Computed values

Y,H-codoped polar orthorhombic Hf0.5Zr0.5O2 (Pca2₁) with Y on 6.25% of cation sites and H on 3.12% of anion sites, stress-free cell, one SQS of composition Hf15Zr15Y2O62H2, uniform +P to -P reversal, polar ↔ spacer layers | r2SCAN+rVV10 (remark: not checked against measurements; the band's highest image may be no saddle; another path to the same state is lower) | barrier height for polarization switching: 105.0 meV per formula unit
gaseous TaHCl4, name: tetrachlorohydridotantalum | G0W0@ωB97X-D3(BJ)//ωB97X-D3(BJ) (remark: not checked against measurements) | BE of occupied level 7 (levels counted from the highest, degeneracies grouped): 13.9 eV | BE of occupied level 8 (levels counted from the highest, degeneracies grouped): 14.0 eV | BE of occupied level 9 (levels counted from the highest, degeneracies grouped): 14.4 eV | BE of occupied level 10 (levels counted from the highest, degeneracies grouped): 14.9 eV | BE of occupied level 11 (levels counted from the highest, degeneracies grouped): 24.9 eV | BE of occupied level 12 (levels counted from the highest, degeneracies grouped): 25.5 eV
NbAl3 [I4/mmm, no. 139], TiAl3-type (D022) structure, pulled in tension along [100] under a constant hydrostatic tension of 2 GPa, other stresses allowed to relax, stress and strain zeroed at the hydrostatic state | r2SCAN (remark: past the first instability in r2SCAN) | ρv² of the slowest elastic wave at 15% elongation: 16.0 GPa
rock-salt TiN [Fm-3m, no. 225], S(Ti) center | RPBE (remark: not checked against measurements) | lowest principal elastic dipole moment (positive sign: defect expands the lattice): 5.2 eV | intermediate eigenvalue of the elastic dipole tensor (positive for lattice expansion): 5.2 eV | maximum eigenvalue of the elastic dipole tensor Pij (positive = expansive): 10.3 eV
carbon on the oxygen site near the interface of a-SiO2 on a-InGaZnO4, within non-crystalline InGaZnO4, 6.7 Å from interface no. 2 | HISS (remark: one site in one model; one charge is only metastable; includes a wider rearrangement of the stack; an unsure charge correction; its depth differs with its charge; the same calculation in HSE06 missed its lab check) | ε(+6/+5) − E_VBM, a-InGaZnO4: 5.46 eV
Ge-Ge bond cleavage by F⁻ in the germanium cluster model GeH2(GeH3)-GeH3 in water, with 1 more explicit water and 1 M etchant, direct path bypassing any adduct | ωB97M-V/SMD//B3LYP-D4 (remark: this method missed its lab check; with so few waters the barrier may be far off; ωB97M-V's barriers for Ge and SiGe are far above those from measured etch rates) | gas-phase electronic term ΔE‡_gas of the Gibbs energy of activation at 25 °C: -34.1 kJ/mol | implicit solvation term in ΔG‡ (25 °C): 130.0 kJ/mol | zero-point correction to the Gibbs free energy barrier at 25 °C: -10.6 kJ/mol | thermal enthalpy component of the free energy barrier at 25 °C: 2.2 kJ/mol | entropy term (-TΔS) of the free energy barrier at 25 °C: 35.7 kJ/mol
diffusion of subsurface H toward the Ru(10-10) surface, most weakly bound H of a 10.1 atoms/nm² adlayer (7 per cell), others left on the surface, from its most stable site ≤2.15 Å deep to the most stable surface site, no tunneling | RPBE + harmonic transition-state theory on rescaled rev-vdW-DF2 geometries and vibrations (remark: not checked against measurements) | log₁₀ rate constant (s⁻¹) at 200 °C: 11.1 | log₁₀ rate constant (s⁻¹) at 300 °C: 11.4 | log₁₀ rate constant (s⁻¹) at 400 °C: 11.7
bilayer of H-WSeTe (Te-W-Se from the bottom) on H-WSeTe (Se-W-Te from the bottom) in AbA BcB stacking, stacking listed bottom to top, anions in uppercase | HSE06-D3(BJ) on r2SCAN+rVV10 geometries (remark: not checked against measurements) | potential step (top vacuum minus bottom vacuum): -28.0 mV
non-crystalline In–Ga–Zn oxide with [In]:[Ga]:[Zn] = 1:3:6, O atom (bonded to 1 In, 2 Ga and 1 Zn; 2.73 Å from the defect) at an O vacancy (charge +2; the missing O was bonded to 1 Ga and 2 Zn; nearest metals Zn at 2.3 Å, Zn at 2.4 Å, Ga at 2.5 Å, Zn at 2.9 Å and Ga at 3.0 Å) | r2SCAN (remark: such values missed their lab check; a learned potential made the glass) | ¹⁷O C_Q: 1.78 MHz | EFG asymmetry parameter η: 0.87
Al2O3/As-terminated In0.5Ga0.5As(001), As atom (bonded to 1 Ga at 2.45 Å, 1 Al at 2.58 Å and 1 In at 2.67 Å; 1.7 Å from the defect's centre; 0.8 Å into the In0.5Ga0.5As from the interface) at an As dangling bond (backed by one Al, one Ga and one In) with added F (charge -2; 0.1 Å into the In0.5Ga0.5As from the interface) in a stack | HSE06 (remark: one small model of the interface; the alloy is an ordered stand-in; the passivant doesn't stay bonded at the defect; the defect has rebonded away from its first site) | ground-state intrinsic atomic orbital charge q_IAO of As: -0.33 e
cubic BAs [F-43m], Cr on B's site, in its lowest form at each charge | DD-r2SCAN (remark: not checked against measurements) | ΔV_rel (q = +1, EF = EV): 15.8 Å^3 | trace of the relaxation volume tensor for q = +1, EF at the CBM: 14.8 Å^3 | sensitivity of the defect formation energy to biaxial tensile strain in the (001) plane, charge state +1, electron chemical potential at the VBM: -221 meV/% | strain derivative of the defect formation energy under uniaxial tension along [110], charge state +1, Fermi level at the VBM: -108 meV/%
Mo [Im-3m, no. 229], freestanding 0.46 nm (111) film, 5 atomic layers thick, [1-21] transport direction, T = 300 K | RPBE on rescaled r2SCAN geometries (remark: not checked against measurements; very sensitive to the Fermi level) | Sharvin conductance per width GSh/W at a Fermi-level offset of +0.1 eV: 1.05 G₀/nm